Simulation summary

LDA predicts that rhombohedral AgLi4NBr2 in R-3m (remark: doubtful: it includes the strain energy of another functional's geometry) has a formation energy from the elements of -0.84 eV/atom. HSE06 gives hexagonal Na3Sr3AsSb2 in P-62m a formation energy from the elements of -0.96 eV/atom. PET-MAD-S 1.6 (machine-learned potential) predicts that Au4Ag2ZnCd in I4/mmm has a formation energy from the elements of -0.12 eV/atom. GGA-PBEsol predicts that Sc3Ti3W2Zn4 in I4/mmm has a formation energy from the elements of -0.11 eV/atom. SevenNet-0 (machine-learned potential) gives monoclinic ordered BeZn0.5Cd0.5Te2 in Pc a formation energy from the elements of -0.42 eV/atom. optPBE-vdW gives monoclinic Zr2PSeS in P2/m a formation energy from the elements of -1.50 eV/atom. HSE06 gives tetragonal HfRu2In in P4/mmm a formation energy from the elements of -0.61 eV/atom. r²SCAN predicts that K2CaMgAs2 in P-4m2 has a formation energy from the elements of -0.93 eV/atom.